Task: estimate the r²SCAN-L result for Y2Sc2AlN5 (C2/m).
Answer: calculated band gap E_g 0.55 eV

Q: What does DFT-HSE06 give for the (0 0 1) C2HfN3Ti4 surface (C2/m) (14.5 Å film)?
A: The electron work function is 3.69 eV.

Q: What does DFT-r2SCAN give for the (110) surface of CuBiSF2 (Cmcm) (7.3 Å film)?
A: The ionization potential is 5.66 eV.

Task: estimate the DFT-PBEsol result for Zr_Zn^0 in Cu9Zn2Zr (C2/m) (36-atom cell).
Answer: N(E) within ~0.4 eV of E_F 0.477 states/eV per atom

Task: estimate the PET-MAD-S 1.6 (machine-learned potential) result for Cl6In2Zr (C2/m) (remark: doubtful).
Answer: cell volume per atom 29.2 A^3/atom

Task: estimate the SCAN+rVV10 result for Sn_In (next to 2 As and 2 P) in As5Ga3In3P (Pm) (1 in 6).
Answer: calculated HOMO-LUMO energy gap ΔE_HL 0.000 eV

Q: What does DFT-HSE06 give for a neutral As-on-Bi antisite in SrBiAs (Cmcm) (30-atom cell) (remark: doubtful: the cells may differ in a second way, such as a distortion that only some of them made, so their differences needn't come from the stated change)?
A: The N(E) within ~0.4 eV of E_F is 0.295 states/eV per atom.

Task: estimate the DFT-HSE06 result for Sn substituting for Ga in In2GaP2As (I-4m2) (1 in 5).
Answer: calculated maximum bandgap in the neighbourhood of the Fermi energy 0.876 eV and calculated HOMO-LUMO energy gap ΔE_HL 0.000 eV